Formula, Symmetry, System, Theory, Remark, Absorption onset (α = 1 μm⁻¹) [eV]
Li2CuNbS4, P-42m, -, "r²SCAN with independent particles and HSE06's gap, where absorption reaches 1 per μm", "by direct transitions alone, 0.33 eV above the indirect gap", 3.39
orthorhombic GeS, Pnma, -, "r²SCAN+rVV10 with independent particles and HSE06's gap, where absorption reaches 1 per μm", 0.68 eV above the gap, 2.37
RbK2(TeO3)F, Cm, "gap: HSE06, wavelength: 532, thickness: 500", "r²SCAN with independent particles and HSE06's gap, where absorption reaches 1 per μm", -, 5.18
Sr2MgH6, P-3m1, -, "r²SCAN with independent particles and r²SCAN's gap, where absorption reaches 1 per μm", "by direct transitions alone, 0.60 eV above the indirect gap", 3.91